Computed values

We ran r2SCAN ΔSCF on an As-for-Si substitution paired with a Mg-for-Si substitution (AsSi–MgSi) in 4H-SiC [P63mc, hexagonal] (4H polytype, charge -1, on the Si site with 4 C at 1.88 to 1.89 Å, atom: Mg with 4 C at 2.07 to 2.09 Å, part of the defect) (remark: such values missed their lab check, which had only other elements; the frozen core may make Mg's shifts 10 to 20% too large) and found that its Mg 2p BE shift referenced to the magnesium-on-silicon defect with charge -2 is 0.42 eV, its initial-state term of ΔEB(Mg 2p) (reference: Mg on the Si site, defect charge -2) is 0.41 eV and its Mg 2p XPS shift due to final-state effects (referenced to magnesium substituting for silicon in the -2 charge state) is 0.01 eV.
We ran HSE06 ΔSCF on r2SCAN geometries on Mg on Hf's site next to interstitial Cu in monoclinic HfO2 [P21/c] (charge -3, atom: Mg with 7 O at 2.08 to 2.55 Å and 1 Cu at 2.53 Å, part of the defect) (remark: such values missed their lab check, which had only other elements; the frozen core may make Mg's shifts 10 to 20% too large) and found that its Mg 2p BE shift referenced to the magnesium-on-hafnium defect with charge -2 is -0.01 eV.
We ran HSE06 ΔSCF on r2SCAN geometries on a Hg-for-Mg substitution (HgMg) in periclase (MgO) (charge 0, atom: Mg with 6 O at 1.98 to 2.12 Å, 4.3 Å from the defect) (remark: such values missed their lab check, which had only other elements; the frozen core may make Mg's shifts 10 to 20% too large) and found that its Mg 2p core-level shift (CLS) referenced to the ideal bulk crystal is -0.25 eV.
When an Al-for-Ti substitution paired with a Mg-for-Ti substitution (AlTi–MgTi) in tetragonal SrTiO3 (charge -1, atom: Mg with 5 O at 1.97 to 2.02 Å, part of the defect) is calculated with HSE06 ΔSCF on r2SCAN geometries (remark: such values missed their lab check, which had only other elements; the frozen core may make Mg's shifts 10 to 20% too large), the Mg 2p BE shift referenced to the magnesium-on-titanium defect with charge -2 is 0.48 eV.
When Mg on Hf's site next to Si on Hf's site in HfZrO4 [Pc] (polar orthorhombic phase, Hf and Zr in alternate (001) planes, charge -2, atom: Mg with 7 O at 2.03 to 2.46 Å, part of the defect) is calculated with PBEsol ΔSCF on r2SCAN geometries (remark: such values missed their lab check, which had only other elements; the frozen core may make Mg's shifts 10 to 20% too large), the Mg 2p BE shift referenced to the magnesium-on-hafnium defect with charge -2 is 0.15 eV.
When an Al-for-Ga substitution paired with a Mg-for-Ga substitution (AlGa–MgGa) in wurtzite GaN (charge -1, atom: Mg with 4 N at 2.03 to 2.04 Å, part of the defect) is calculated with HSE06 ΔSCF on r2SCAN geometries (remark: such values missed their lab check, which had only other elements; the frozen core may make Mg's shifts 10 to 20% too large), the Mg 2p BE shift referenced to the magnesium-on-gallium defect with charge -1 is 0.05 eV.
We ran r2SCAN ΔSCF on a Mg-for-Ga substitution paired with a Ga-site vacancy (MgGa–VGa) in zinc-blende GaAs (charge -2, atom: Mg with 4 As at 2.55 to 2.73 Å, part of the defect) (remark: such values missed their lab check, which had only other elements; one k-point can split like atoms by about 0.3 eV; the frozen core may make Mg's shifts 10 to 20% too large) and found that its Mg 2p BE shift referenced to the magnesium-on-gallium defect with charge -1 is 0.41 eV, its initial-state term of ΔEB(Mg 2p) (reference: Mg on the Ga site, defect charge -1) is 0.52 eV and its Mg 2p XPS shift due to final-state effects (referenced to magnesium substituting for gallium in the -1 charge state) is -0.11 eV.
We ran HSE06 ΔSCF on r2SCAN geometries on a Mg-for-Al substitution paired with a N-for-O substitution (MgAl–NO) in rhombohedral LaAlO3 (charge +2, atom: Mg with 5 O at 1.93 to 1.99 Å, part of the defect) (remark: such values missed their lab check, which had only other elements; the frozen core may make Mg's shifts 10 to 20% too large) and found that its Mg 2p BE shift referenced to the magnesium-on-aluminum defect with charge -1 is 0.80 eV.